[r2SCAN+U] trigonal MnBi2Ba3O9 (P-3m1): states at the Fermi level per eV per atom of its element (Ba 5d) = 0.001, states at the Fermi level per eV per atom of its element (Bi 6s) = 0.078, states at the Fermi level per eV per atom of its element (Bi 6p) = 0.020, states at the Fermi level per eV per atom of its element (Mn 3d) = 0.27, states at the Fermi level per eV per atom of its element (O 2p) = 0.060
[r2SCAN shifted to the HSE06 gap] monoclinic TiMgSiO5 (Cc): refractive index at long wavelengths = 1.90, electronic permittivity = 3.59, refractive index at 589 nm = 1.94, birefringence at long wavelengths = 0.109, birefringence at 589 nm = 0.130, Abbe number = 27
[r2SCAN+rVV10] Y8AsTe4Se3 (R-3m): absorption of a small sphere in water (400 to 700 nm) = 27 μm²/μm³, absorption of a small sphere in water (700 to 1350 nm) = 10 μm²/μm³
[r2SCAN+U] orthorhombic TiCoNa2F8 (Cmmm): nearest neighbours (Ti–F) = 1.86 Å, nearest neighbours (Co–F) = 1.88 Å, nearest neighbours (Na–F) = 2.19 Å
[DFT-r2SCAN] Ti2FeB2 (Cmmm): colour CIELAB (L*) = 76, colour CIELAB (a*) = 1, colour CIELAB (b*) = -1, colour CIELAB (C*) = 1
[r2SCAN+rVV10] monoclinic Bi5CsS8 (C2/m): computed least direct gap with spin-orbit coupling = 0.93 eV
[DFT-r2SCAN] hexagonal CuPdY (P-6m2): unscreened plasma energy of free electrons = 5.03 eV, least unscreened plasma energy over polarisations = 4.11 eV, lowest plasmon = 10.12 eV, sunlight absorbed by an opaque piece = 40 %, daylight through a 10 nm film = 28 %, width of hyperbolic range = 0.00 eV
[DFT-r2SCAN] Mg3IrPd2Sn3 (P-62m): energy of formation = -0.42 eV per atom
[DFT-r2SCAN] rhombohedral Hf4MnS8 (R-3m): mean Bader charge (Mn) = 1.27 e, mean Bader charge (Hf) = 2.12 e, mean Bader charge (S) = -1.22 e
[DFT-r2SCAN] rhombohedral Ga3In2 (R-3m): mean Bader basin volume (In) = 24.7 Å³, mean Bader basin volume (Ga) = 19.8 Å³
[DFT-r2SCAN] orthorhombic InPt5Mg2 (Pbam): energy of formation = -0.73 eV per atom
[DFT-r2SCAN] tetragonal In5Co (I4/mcm): mean Bader basin volume (Co) = 15.9 Å³, mean Bader basin volume (In) = 23.4 Å³
[DFT-r2SCAN] hexagonal FeTa6As2 (P-62m): electrons per atom (filled shells, As 4p) = 3.6, band centre from the Fermi level (filled shells, As 4p) = -5.45 eV
[DFT-HSE06] rhombohedral TlRhC2O6 (R-3): computed least direct gap = 3.60 eV, computed band gap with spin-orbit coupling = 3.58 eV, computed least direct gap with spin-orbit coupling = 3.61 eV
[DFT-r2SCAN] Mo5P4 (I4/m): states at the Fermi level per eV per atom of its element (Mo 4d) = 0.54, states at the Fermi level per eV per atom of its element (P 3p) = 0.087
[DFT-r2SCAN] cubic Ni6Yb3Si2 (Im-3m): shear modulus = 67.7 GPa, Young's modulus = 169 GPa, Poisson ratio = 0.25, density = 9.45 g/cm³, hydrostatic bulk modulus = 113 GPa, universal anisotropy index = 0.33